Task: estimate the HSE06 result for C at the N position neighboring Ga at the Al position in AlN (aluminium nitride) (charge 0, spin 1/2, about C1 symmetry, nucleus: Al with 3 N at 1.88 to 1.91 Å and 1 C at 1.94 Å, 1.94 Å from the atom with the most spin) (remark: the isotropic part lacks core polarization).
Answer: smallest-magnitude principal value of the ²⁷Al hyperfine tensor -14.1 MHz, principal ²⁷Al hyperfine coupling of second-largest magnitude -22.4 MHz and principal ²⁷Al hyperfine coupling of largest magnitude -23.4 MHz